Simulation summary

r2SCAN+rVV10 predicts that (Al, Ta):ZrO2, antipolar orthorhombic Pbca, Al/(all cations) = 6.25%, Ta/(all cations) = 6.25% (stress-free, one quasi-random Zr28Al2Ta2O64 cell) has an effective coordination number of O of 3.4 and an average length of bonds to O of 2.124 Å.
r2SCAN gives an additional molybdenum atom in the amorphous W50Si20N30 matrix (relaxed from the largest voids, mean over sites) (remark: not checked against measurements; a learned potential made the glass; the glass settled further at some sites) a formation energy with μ_Mo = E(bulk Mo) of 0.38 eV.
HISS predicts that one Cl atom replacing one O atom in amorphous In-Ga-Zn oxide (In:Ga:Zn atomic ratio 2:3:1) (at an O site originally bonded to Ga at 1.94 Å, Ga at 2.06 Å, In at 2.23 Å, In at 2.37 Å) (remark: a learned potential made the glass; not checked against measurements; one site in one model) has a V_O filling energy per ½Cl2 (charge 0 vacant, +1 occupied, εF at the CBM, negative if energy is released) of -1.65 eV and a V_O filling energy per ½Cl2 (charge +2 vacant, +1 occupied, εF at the CBM, negative if energy is released) of -2.22 eV.
transition-state theory on rev-vdW-DF2//r2SCAN+rVV10 predicts that bis(cyclopentadienyl)dimethylhafnium adsorbed on amorphous MoO3 with an OH density of 4.1 nm⁻², as a model of native Mo oxide (1.46 nm² cell) (remark: not checked against measurements; one patch of a glass that a learned potential made) has an activation energy for molecular desorption from the Arrhenius equation at 250 °C of 0.66 eV, a log10 of the molecular desorption rate constant in s⁻¹ at 150 °C of 10.3, a log10 of the molecular desorption rate constant in s⁻¹ at 250 °C of 11.8 and a log10 of the molecular desorption rate constant in s⁻¹ at 350 °C of 12.8.
PBEsol (partly with r2SCAN force constants) + T-matrix and Boltzmann transport predicts that interstitial P in cubic BAs in F-43m (charge -1, no free-carrier scattering) (remark: the same calculation in r2SCAN missed its lab check on dopants that give free carriers; from a small supercell, whose images affect the defect strongly) has a defect concentration at which κ_latt(300 K) is 10% below its defect-free value of 4.3e+17 cm⁻³ and a defect concentration at which κ_latt(300 K) is 50% below its defect-free value of 4.5e+18 cm⁻³.
HSE06 on r2SCAN geometries predicts that an O atom (bonded to 2 In and 1 Ga; 3.05 Å from the defect) at an O vacancy (charge +2; the missing O was bonded to 2 In and 2 Zn; nearest metals Zn at 2.1 Å, In at 2.4 Å, In at 2.5 Å, Zn at 2.5 Å and In at 3.2 Å) in amorphous indium gallium zinc oxide with an atomic ratio of In:Ga:Zn = 3:1:2 (remark: such values missed their lab check; a learned potential made the glass) has a ¹⁷O quadrupolar coupling constant C_Q of 4.69 MHz.
rev-vdW-DF2//r2SCAN+rVV10 predicts that the reaction Pb* + F* + Si(CH3)3(OCH3)(g) → Pb(OCH3)* + SiF(CH3)3(g) at a top Pb atom (originally bonded to 7 F) on β-PbF2 (111) surface (1.35 nm² cell) (remark: not checked against measurements) has a reaction energy of the ligand uptake step of 0.59 eV.
LAK ΔSCF on r2SCAN geometries predicts that an O atom (of a hydroxyl; neighbours Zn at 2.02 Å (which has 4 O), In at 2.25 Å (5 O), In at 2.40 Å (5 O); H at 0.992 Å; 0.99 Å from the defect) at interstitial H (charge +1; as a hydroxyl; nearest metals Zn at 2.5 Å, In at 2.6 Å, Ga at 2.6 Å, In at 2.7 Å and In at 3.0 Å) in amorphous indium gallium zinc oxide with an atomic ratio of In:Ga:Zn = 4:1:1 (remark: a learned potential made the glass; without the cell's charged background, about 0.2 eV higher per unit of positive charge) has a ΔBE(O 1s) relative to the O mean in the defect-free film of 1.60 eV.
r2SCAN ΔSCF on HSE06 geometries predicts that an In atom (bonded to 2 P at 2.55 Å and 2 As at 2.62 Å; 0.8 Å into the InP from the interface) in a stack of epitaxial In0.5Ga0.5As on InP(001) with no misfit strain relaxation (remark: atoms' shifts narrowly missed their lab check; one small model of the interface; the alloy is an ordered stand-in; includes this model's interface dipole) has an In 3d BE shift (reference: mean peak position inside the In0.5Ga0.5As) of 0.07 eV.
ωB97X-D3(BJ) gives gaseous MoMeCl (name: chloro(methyl)molybdenum) a charge on the Mo atom from Hirshfeld population analysis (HPA) of 0.47 e, a Hirshfeld fragment charge of the CH3 ligand of -0.18 e, a charge on the Cl atom from Hirshfeld population analysis (HPA) of -0.28 e, a Hirshfeld ρs(Mo) of 3.79, a methyl Hirshfeld spin population of 0.08 and a Hirshfeld ρs(Cl) of 0.13.
RPBE//r2SCAN+rVV10 predicts that the reaction HCl(g) → HCl(surface, split or whole) on initially clean α-Al2O3(0001) surface after adsorption of 5.1 HCl molecules per nm² (1.37 nm² cell) (remark: not checked against measurements) has a mean energy of reaction for building up this coverage from zero of -1.59 eV and a coverage-averaged reaction energy, 2.9 nm⁻² → this coverage of -1.40 eV.
transition-state theory on rev-vdW-DF2//r2SCAN+rVV10 (no better than guessing on published processes) predicts that the initial uptake of bis(cyclopentadienyl)ruthenium after the inhibitor ethanol (100 Pa; a layer with a one-molecule gap in each cell wherever it stays) on clean (100) face of TiN versus amorphous Si3N4 carrying 4.3 NH2 and 4.3 NH groups per square nanometer (precursor at 10 Pa) (remark: this method missed its lab check on sticking probabilities; first steps on ideal surfaces, not a film's selectivity; one patch of a glass that a learned potential made; the limits are for a further step that takes 1 s or no time; the slab has a lower form; this approach missed its lab check on selectivity; uptake on Si3N4 is rough; uptake on TiN(100) may be too low) has a lower limit of log10 of the uptake rate on TiN(100) over that on Si3N4 at 150 °C of -13.0, a lower limit of log10 of the uptake rate on TiN(100) over that on Si3N4 at 250 °C of -12.7, a lower limit of log10 of the uptake rate on TiN(100) over that on Si3N4 at 350 °C of -12.5, an upper bound on log10(r_TiN(100)/r_Si3N4) at 150 °C of -1.1, an upper bound on log10(r_TiN(100)/r_Si3N4) at 250 °C of -0.7 and an upper bound on log10(r_TiN(100)/r_Si3N4) at 350 °C of -0.5.
r2SCAN+rVV10 predicts that pyridine adsorbed on fluorinated rutile TiO2(110), with 5.2 terminal F and 5.2 bridging F per nm² (coverage 0.87 per nm², intact) (remark: not checked against measurements; depends on the slab's thickness; the surface is metastable, as it has a lower form) has an adsorption energy (negative if bound) of -0.75 eV.
HSE06 (partly with r2SCAN force constants) + T-matrix and Boltzmann transport gives a vanadium dopant on a Zn site in GaInO4Zn in R3m, rhombohedral (ordered model, charge +3, no free-carrier scattering, averaged over directions) (remark: the same calculation in r2SCAN missed its lab check on dopants that give free carriers; the defect's scattering is probably a little low; the real, disordered material conducts heat much less well) a lattice contribution to the thermal conductivity at 300 K with 1 × 10¹⁷ defects per cm³ of 25.4 W/m-K, a lattice thermal conductivity (LTC) with 1 × 10^18 defects/cm^3 at T = 300 K of 25.2 W/m-K, a lattice thermal conductivity at 300 K for a defect concentration of 1 × 10¹⁹ cm⁻³ of 23.6 W/m-K, a κph (T = 300 K, N_def = 1 × 10²⁰ cm⁻³) of 17.3 W/m-K and a kL (300 K, defect conc. 1e21 cm⁻³) of 9.01 W/m-K.
optB88-vdW//rev-vdW-DF2 gives the reaction Ni(tmeda)(CH3)Cl* → Ni(tmeda)Cl* + CH3* on Al/Ni-terminated NiAl(110) (tmeda: tetramethylethylenediamine) (remark: this method puts whole depositions too far uphill; a bond is so stretched that an adsorbate may be little more than its pieces) a ΔE_rxn (species adsorbed separately) of -0.62 eV.
LAK + Landauer transport predicts that O_i at the Σ5(310)[001] STGB in L1_2 Al3Sc (1.89 solute atoms per nm²) (remark: the same calculation in r2SCAN missed its lab check on pure metals' clean boundaries; may not be converged) has an excess specific resistance relative to the clean boundary of 0.23 fΩ m², an AR of 2.04 fΩ m², a 1 − T̄ (T̄ = mean electron transmission probability) of 54.1 % and a Landauer conductance divided by cross-sectional area of 0.2649 ×10¹⁵ S/m².
RPBE//rev-vdW-DF2 predicts that the (001) surface of Si2Zr in Cmcm, orthorhombic (axes: 3.7 × 14.8 × 3.7 Å) (remark: not checked against measurements) has a surface formation energy of 1.30 J/m².
B3LYP-D4/C-PCM predicts that the aqueous cleavage of the Si-O bond of Si(CH3)2(OSi(CH3)3)-OSi(CH3)3 by OH⁻ (3 further explicit waters, etchant at 1 mol/L, associative path) (remark: this method missed its lab check) has a ΔG(lower → upper point) at T = 25 °C using the barrier-determining pair from ωB97M-V of 108.9 kJ/mol.
rev-vdW-DF2 predicts that hexafluoroacetylacetone (enol) adsorbed on bare TiN(100) (coverage 0.86 per nm², intact) (remark: at best metastable, as a reacted form is lower in r2SCAN+rVV10) has a closest bonding distance of adsorbate O to surface Ti of 2.02 Å.
harmonic transition-state theory on optB88-vdW//rev-vdW-DF2 predicts that the surface reaction HCHO_ads → HCO_ads + H_ads on RhAl(110), Al/Rh termination (remark: the same calculation in rev-vdW-DF2 missed its lab check on barriers) has a log10 k_fwd (s⁻¹) at 200 °C of 9.2, a log10 k_fwd (s⁻¹) at 300 °C of 10.0, a log10 k_fwd (s⁻¹) at 400 °C of 10.5, a log10(k_rev/s⁻¹) at 300 °C, per site at unit coverages of 7.0 and a common logarithm of the reaction probability per molecule striking the surface from the gas at 300 °C of 0.0.
PBEsol gives the band of the scissor of NH2 bonded to Si (2 modes per cell) at the reacting site before the step N-H* + SiH3(NiPr2) → N-SiH3* + HNiPr2 on NH2/NH-terminated β-Si3N4(0001) (6.0 NH2 nm⁻², 6.0 NH nm⁻²) (1.5 nm² cell) (remark: such values missed their lab check in r2SCAN+rVV10) an intensity-weighted mean harmonic frequency of 1441 cm-1.
ωB97M-V/SMD//B3LYP-D4 predicts that the third intermediate in the aqueous cleavage of the Si-N bond of Si(NH2)2-NH in the ring Si(NH2)2NH(SiH2NH)2 (a cluster model of silicon nitride) by F⁻ (3 further explicit waters, etchant at 1 mol/L, associative path; at this point: adduct) has a bond order (Wiberg) of the Si–N linkage to the departing fragment of 0.40, an intrinsic atomic orbital partial charge on the central silicon atom of 1.75 e, a partial charge on the leaving nitrogen from intrinsic atomic orbital analysis of -0.97 e and a bond order (Wiberg) of the new Si–F linkage of 0.47.
HISS gives V_O + N near the interface of a-HfO2 on a-InGaZn4O7 (6.7 Å into the amorphous InGaZn4O7 from interface 1) (remark: one site in one model; a metastable level in HSE06; the same calculation in HSE06 missed its lab check) a 0/-1 CTL referenced to the VBM of amorphous InGaZn4O7 of 2.14 eV.
transition-state theory on r2SCAN+rVV10 gives the reaction O-H* + Hf(NMe2)4 → O-Hf(NMe2)3* + HNMe2 (with further changes of bonds; Hf(NMe2)4 = tetrakis(dimethylamido)hafnium) on amorphous WO3 with 4.1 OH per nm² (a model of tungsten's native oxide) (1.46 nm² cell, gas at 10 Pa) (remark: this method missed its lab check on sticking probabilities; an upper limit; from a constrained structure, not a true saddle; includes a surface proton's move; one patch of a glass that a learned potential made; other bonds change too; with estimated vibrations) a log10 of the net rate per site in s⁻¹ at 150 °C, ignoring competing reactions of 3.6, a log10 of the net rate per site in s⁻¹ at 250 °C, ignoring competing reactions of 4.0, a log10 of the net rate per site in s⁻¹ at 350 °C, ignoring competing reactions of 3.3 and a log10 of the net rate per site in s⁻¹ at 450 °C, ignoring competing reactions of 2.2.
LDA predicts that P21/c HfO2 with 3.12% of the cations replaced by Co, charge-balanced by O vacancies at 1.56% site concentration (stress-free, one quasi-random Hf31CoO63 cell) (remark: not checked against measurements) has a shortest edge length of the pseudo-cubic unit cell of 5.053 Å, a middle pseudocubic lattice parameter of 5.129 Å and a longest cell edge in the pseudocubic setting of 5.219 Å.
optB88-vdW//rev-vdW-DF2 predicts that the decomposition of surface-bound CCHCHCHO to surface-bound CCHCHCO and hydrogen adatom on W(110) (remark: the same calculation in rev-vdW-DF2 missed its lab check) has a reaction barrier measured from the adsorbed reactant of 0.44 eV.
transition-state theory on r2SCAN+rVV10 gives the ligand transfer F* + Hacac → acac* + HF, which hands acac to a top Al atom (originally bonded to 4 F and 2 O) on amorphous AlOF (1.39 nm² cell) (remark: this method missed its lab check on barriers; a higher saddle may lie on the way; a lower path may exist; one site of one small amorphous model; the barrier may be largely the molecule's release from another site; the starting site has a lower form) a log10 of the first-order rate constant in s⁻¹ for reaction of the adsorbed reactant at 150 °C of -10.9, a log10 of the first-order rate constant in s⁻¹ for reaction of the adsorbed reactant at 250 °C of -6.4 and a log10 of the first-order rate constant in s⁻¹ for reaction of the adsorbed reactant at 350 °C of -3.3.
r2SCAN+rVV10 predicts that SiH2(NMe2)2 adsorbed on Ru(0001), with a full layer of H in fcc hollows (coverage 0.99 per nm², intact) has an adsorbate net charge from Bader analysis of 0.07 e and an adsorption-induced work function change of -0.88 eV.
CCSD(T)//ωB97X-D3(BJ) gives the gas-phase dissociative ionization e⁻ + AlCl2(NMe3) → AlCl(NMe3)⁺ + Cl + 2 e⁻ (remark: not checked against measurements) a thermodynamic threshold energy at 0 K of 10.66 eV.
ωB97M-V//PBE0-D3(BJ) predicts that the gas-phase reaction TaBr5 → TaBr4 + Br has a BDE_298 of 248.7 kJ/mol, a Gibbs free energy of reaction at 298 K and 1 bar of 205 kJ/mol, a Gibbs free energy of reaction at 500 K and 1 bar of 176 kJ/mol and a Gibbs free energy of reaction at 700 K and 1 bar of 148 kJ/mol.
HSE06 on r2SCAN geometries predicts that vanadium on the silicon sublattice at the Si core of a basal 90° Shockley partial in CSi in P6_3mc, hexagonal (4H polytype, Burgers vector 1/3⟨1-100⟩, line along ⟨11-20⟩, glide plane (0001), core structure: glide set, with the double-period reconstruction, one defect per 12.3 Å of line) (remark: not checked against measurements) has a most stable charge state at the dislocation core with the Fermi level at mid-gap of 0.00 e, a thermodynamically stable defect charge state in bulk, midgap Fermi level of 0.00 e, a +2/0 charge-state transition energy at the dislocation core, referenced to the bulk valence band edge of 0.88 eV, a 0/-1 charge-state transition energy at the dislocation core, referenced to the bulk valence band edge of 1.74 eV, a charge transition level ε(+1/0) in the bulk, relative to the VBM of 1.05 eV and a charge transition level ε(0/-1) in the bulk, relative to the VBM of 1.96 eV.
r2SCAN ΔSCF on r2SCAN+rVV10 geometries gives a C atom (in C13H17Hf; bonded to H, 2 C and Hf; one of 8 alike) of the adsorbed product of the step O-H* + Hf(MeCp)2Me(OMe) → O-Hf(MeCp)2Me* + MeOH on (101) surface of α-cristobalite SiO2 with a single-silanol density of 4.9 nm⁻² (coverage 0.61 per nm²) (remark: its lab check passed, but had no case like this; the product may have lower forms) a C 1s binding energy (referenced to the vacuum level of the adsorbate-free surface, calibrated to one measured line) of 290.01 eV.